Calculated properties

formula	symmetry	system	method	remark	result
ordered W₀.₈₇₅Mo₀.₁₂₅	Im-3m	dilute solid solution of copper	r2SCAN	it replaces W	enthalpy of solution at saturation 1.46 eV; solute relaxation volume -3.1 Å³ per solute atom; strongest solute–vacancy binding energy among neighboring sites 0.09 eV
eta-Sn₄Au	Ccce	dilute solid solution of vanadium	r2SCAN	it replaces Au	enthalpy of solution at saturation 0.52 eV; solute relaxation volume -6.2 Å³ per solute atom; magnetic moment of the solute atom 2.2 Bohr magnetons
delta-niobium mononitride	-	dilute Nb-site Hf	r2SCAN	-	enthalpy of solution at saturation -0.41 eV; solute relaxation volume 2.9 Å³ per solute atom
Mo₂N (dimolybdenum nitride)	I4₁/amd	dilute N-site O	r2SCAN	-	enthalpy of solution at saturation 1.28 eV; solute relaxation volume 0.9 Å³ per solute atom
CuAu-I-type PdMn	-	dilute solid solution of germanium	r2SCAN	it replaces Mn	enthalpy of solution at saturation 0.68 eV; solute relaxation volume 1.4 Å³ per solute atom
hexagonal yttrium disilicide	-	dilute solid solution of gallium	r2SCAN	it replaces Si	enthalpy of solution at saturation -0.14 eV; solute relaxation volume 2.6 Å³ per solute atom; strongest solute–vacancy binding energy among neighboring sites -0.01 eV
Zn₆La₂Ge₃	P-62m	dilute Ge-site B	r2SCAN	-	enthalpy of solution at saturation 1.37 eV; solute relaxation volume -12.0 Å³ per solute atom
Mg2NiRh5B2	P4/mbm	dilute Ga solute	r2SCAN	it replaces Ni	enthalpy of solution at saturation -0.16 eV; solute relaxation volume 2.8 Å³ per solute atom
Ta₉Ni₂S₆	P-62m	dilute S-site B	r2SCAN	-	enthalpy of solution at saturation 1.94 eV; solute relaxation volume -5.0 Å³ per solute atom
tetragonal iron hemiboride	-	dilute Fe-site Hf	r2SCAN	-	enthalpy of solution at saturation 2.74 eV; solute relaxation volume 9.0 Å³ per solute atom; magnetic moment of the solute atom -0.2 Bohr magnetons
CrNb4S8	P63/mmc	dilute Si solute	r2SCAN	it replaces Cr	enthalpy of solution at saturation 0.99 eV; solute relaxation volume -1.0 Å³ per solute atom
Al₃Hf₅N	P6₃/mcm	dilute solid solution of yttrium	r2SCAN	it replaces Hf	enthalpy of solution at saturation 0.66 eV; solute relaxation volume 8.6 Å³ per solute atom
Cu3AsSe4	I-42m	dilute Si solute	r2SCAN	it replaces As	enthalpy of solution at saturation -0.09 eV; solute relaxation volume -8.6 Å³ per solute atom
Cu3Sn	P63/mmc	dilute Pt solute	r2SCAN	it replaces Cu	enthalpy of solution at saturation 0.51 eV; solute relaxation volume 3.9 Å³ per solute atom
Sr3Al2Ge2	Immm	dilute Ga solute	r2SCAN	it replaces Ge	enthalpy of solution at saturation -0.02 eV; solute relaxation volume 6.0 Å³ per solute atom
Zn₃Zr₃N	Fd-3m	dilute N-site O	r2SCAN	-	enthalpy of solution at saturation 0.02 eV; solute relaxation volume 0.2 Å³ per solute atom
IrBa₂O₄	I4/mmm	dilute solid solution of silver	r2SCAN	it replaces Ir	enthalpy of solution at saturation 0.85 eV; solute relaxation volume 13.7 Å³ per solute atom; magnetic moment of the solute atom 0.4 Bohr magnetons
Ru₂Si	Pnma	dilute solid solution of tungsten	r2SCAN	it replaces Si	enthalpy of solution at saturation 0.19 eV; solute relaxation volume 5.0 Å³ per solute atom
Sn₂Ag₂Ba	I4/mmm	dilute solid solution of aluminum	r2SCAN	it replaces Ag	enthalpy of solution at saturation 0.10 eV; solute relaxation volume 0.3 Å³ per solute atom
lautite (CuAsS)	-	dilute solid solution of tin	r2SCAN	it replaces As	enthalpy of solution at saturation 0.57 eV; solute relaxation volume 7.6 Å³ per solute atom
ordered TiGe₀.₅Si₀.₅	P2₁/m	dilute solid solution of yttrium	r2SCAN	it replaces Ti	enthalpy of solution at saturation 1.51 eV; solute relaxation volume 13.2 Å³ per solute atom
In₅Ti₂	P4/mbm	dilute solid solution of manganese	r2SCAN	it replaces Ti	enthalpy of solution at saturation 0.11 eV; solute relaxation volume 0.3 Å³ per solute atom; magnetic moment of the solute atom 4.0 Bohr magnetons
InBa₂	Pnma	dilute solid solution of gallium	r2SCAN	it replaces In	enthalpy of solution at saturation 0.16 eV; solute relaxation volume -4.7 Å³ per solute atom
Co₂CaGe₂	I4/mmm	dilute solid solution of palladium	r2SCAN	it replaces Co	enthalpy of solution at saturation 0.22 eV; solute relaxation volume 6.9 Å³ per solute atom